DFT results

[r2SCAN+rVV10] β-Si3N4(0001) surface terminated with 6.0 NH2 and 6.0 NH per nm², band of the Si-N stretch of NH2 bonded to Si (mixed with the motion of the slab's own bonds; 3 modes per cell) at the reacting site after the step N-H* + Hf(MeCp)2Me(OMe) → N-Hf(MeCp)2(OMe)* + CH4, simulation cell of 1.5 nm² (remark: such values missed their lab check in r2SCAN+rVV10; the product may have lower forms): intensity-weighted harmonic frequency ΣI_iω_i/ΣI_i = 855 cm-1, harmonic frequency with H replaced by D = 811 cm-1
[rev-vdW-DF2] α-cristobalite SiO2(101) with 4.9 single silanols per nm², band of the symmetric C-H stretch of CH3 bonded to O (2 modes per cell) at the reacting site after the step O-Hf(OMe)3* → O-HfH(OMe)2* + H2C=O (earlier: Hf(OMe)4 monomer binds at O-H and loses OMe as MeOH), 1.6 nm² cell (remark: such values missed their lab check in r2SCAN+rVV10; the product may have lower forms): intensity-weighted harmonic frequency ΣI_iω_i/ΣI_i = 2914 cm-1